DFT results

| compound | space group | theory | remark | energy of mixing ΔE_mix (reference states: InGaP₂ and InGaAs₂, both in space group I4̄2d) [meV atom⁻¹] |
|---|---|---|---|---|
| In₂Ga₂AsP₃ | C2 | r2SCANh | doubtful: it includes the strain energy of another functional's geometry | 3.345 |
| In₂Ga₂As₃P | C2 | SCAN+rVV10 | - | 3.633 |